First-principles data

Compound, Symmetry, System, Theory, Result
ZrNi2Si2, I4/mmm, -, PET-OMat-S (machine-learned potential), lowest zone-center optical phonon frequency (negative if imaginary) 162.5 1/cm
SnCd₂Cs₂Te₄, C2/m, -3% uniaxial strain along [100], r²SCAN, "lowest zone-center optical phonon frequency (negative if imaginary) 21.43 1/cm; relative permittivity ε_r (electronic contribution, averaged over directions) 7.130; mean long-wavelength refractive index 2.670"
BiBaSbO₆, P312, -, MACE-MPA-0 (machine-learned potential), lowest zone-center optical phonon frequency (negative if imaginary) 78.64 1/cm
Sb3GaN2As2, Amm2, -, HSE06, lowest zone-center optical phonon frequency (negative if imaginary) -164.0 1/cm
LaAuSn, P63mc, -2% biaxial strain in the (0001) plane, PET-OMat-S (machine-learned potential), lowest zone-center optical phonon frequency (negative if imaginary) 37.10 1/cm
cubic perovskite FeSrO₃, -, -, vdW-DF, lowest zone-center optical phonon frequency (negative if imaginary) 171.1 1/cm
Ga₂CuAuO₄, P-6m2, on the lattice of AgCuGa2O4, HSE06, lowest zone-center optical phonon frequency (negative if imaginary) 51.93 1/cm
SnTl2Se2O8, R-3m, -, SevenNet-l3i5 (machine-learned potential), lowest zone-center optical phonon frequency (negative if imaginary) -34.36 1/cm
chalcopyrite InAuTe₂, -, -, r²SCAN, lowest zone-center optical phonon frequency (negative if imaginary) 15.76 1/cm
ordered NbTaGe₀.₅Si₀.₅, P4mm, -, r²SCAN, lowest zone-center optical phonon frequency (negative if imaginary) 96.88 1/cm
TlCs₂Cl₃, Immm, +0.75% biaxial strain in the (001) plane, r²SCAN, lowest zone-center optical phonon frequency (negative if imaginary) -51.21 1/cm
cubic perovskite MoBaO₃, Pm-3m, +1% uniaxial strain along [001], HSE06, lowest zone-center optical phonon frequency (negative if imaginary) 142.1 1/cm